Computed values

CHGNet 0.3.0 (machine-learned potential) gives LaMnZn₂ (space group P4/mmm, no. 123) (-2% uniaxial strain along [100]) a strain energy per atom of 0.702 meV/atom and a uniaxial normal stress (compression negative) of -0.555 GPa.
PBE+D4 predicts that Cd2Hg2SeSTe2 (space group Pmm2) (-1.5% biaxial strain in the (010) plane) has a strain energy per atom of 2.984 meV/atom and an avg. in-plane stress (+ = tension) of -1.006 GPa.
PET-MAD-S 1.6 (machine-learned potential) gives NaCuSe (space group P4/nmm) (+2.4% uniaxial strain along [110]) a strain energy per atom of 1.426 meV/atom and a uniaxial normal stress (compression negative) of 0.942 GPa.
DFT-LDA gives ordered Hg₀.₅Zn₀.₅S₀.₇₅Se₀.₂₅ (space group P3m1, no. 156) (+2.4% biaxial strain in the (11-20) plane, other dimensions held) a strain energy per atom of 12.66 meV/atom and an avg. in-plane stress (+ = tension) of 3.566 GPa.
MEAM (force field) gives hcp yttrium (space group P6₃/mmc, no. 194) (+2.4% biaxial strain in the (0001) plane, other dimensions held) a strain energy per atom of 12.07 meV/atom and an avg. in-plane stress (+ = tension) of 2.299 GPa.
r2SCAN+rVV10 gives ordered W₀.₄Mo₀.₆N (space group P6̄m2, no. 187) (+2.4% uniaxial strain along [0001], other dimensions held) (remark: doubtful: it includes the strain energy of another functional's geometry) a strain energy per atom of 22.54 meV/atom.
rigid-ion Morse (force field) predicts that MgZn3O4 (space group Cc) (-3% biaxial strain in the (001) plane, other dimensions held) has a strain energy per atom of 20.95 meV/atom and an avg. in-plane stress (+ = tension) of -10.14 GPa.
DFT (PBEsol) predicts that dicopper tin trisulfide (space group Cc, no. 9) (+1% biaxial strain in the (001) plane) has a strain energy per atom of 1.568 meV/atom and an avg. in-plane stress (+ = tension) of 1.392 GPa.
PET-MAD-S 1.6 (machine-learned potential) gives AuAlAsI (space group R3m, no. 160) (-0.8% biaxial strain in the (0001) plane) a strain energy per atom of 1.120 meV/atom and an avg. in-plane stress (+ = tension) of -0.817 GPa.
PET-MAD-S 1.6+D3(BJ) (machine-learned potential) gives ruthenium tetroxide (space group C2/c, no. 15) (+1.5% biaxial strain in the (100) plane) a strain energy per atom of 0.410 meV/atom and an avg. in-plane stress (+ = tension) of 0.274 GPa.
rigid-ion Morse (force field) predicts that rutile germanium dioxide (space group P4₂/mnm, no. 136) (+0.75% uniaxial strain along [001]) has a strain energy per atom of 0.754 meV/atom and a uniaxial normal stress (compression negative) of 3.404 GPa.
PBEsol+D3 predicts that SnSiC2 (space group R3m) (+2.4% biaxial strain in the (0001) plane) has a strain energy per atom of 18.34 meV/atom and an avg. in-plane stress (+ = tension) of 8.883 GPa.
DFT (r2SCAN) predicts that ordered Ba₀.₅Sr₀.₅ZrO₃ (space group Imm2, no. 44) (+2.4% uniaxial strain along [001], other dimensions held) has a strain energy per atom of 7.148 meV/atom and a uniaxial normal stress (compression negative) of 6.864 GPa.
MACE-MPA-0 (machine-learned potential) predicts that Ge₂SiN₄ (space group I4̄2d, no. 122) (+2% biaxial strain in the (001) plane, other dimensions held) has a strain energy per atom of 11.89 meV/atom and an avg. in-plane stress (+ = tension) of 8.254 GPa.
PET-OMat-S+D3(BJ) (machine-learned potential) gives TaSbV₂O₁₀ (space group P4, no. 75) (-0.8% biaxial strain in the (001) plane) a strain energy per atom of 0.727 meV/atom and an avg. in-plane stress (+ = tension) of -1.169 GPa.
PET-MAD-S 1.6 (machine-learned potential) predicts that cesium silver bismuth bromide double perovskite (-2.4% biaxial strain in the (001) plane) has a strain energy per atom of 6.437 meV/atom and an avg. in-plane stress (+ = tension) of -1.287 GPa.